DFT results

a mean-field microkinetic model on r²SCAN+rVV10//rev-vdW-DF2 (worse than guessing on published processes) gives Ru thermal ALD process Ru(EtCp)2/H2O on Ru(10-15) (doses: 10 Pa for 2 s then 100 Pa for 10 s, with 5 s purges) (remark: this model missed its lab check; every site acts as a step edge in the model; the precursor already loosens a ligand as it lands; the model has no sink for the precursor's carbon, so any that stays limits growth; no growth of Ru; that may be false, as this functional puts deposition too far uphill) a net Ru growth per cycle (100 °C) of 0.00 atoms/nm².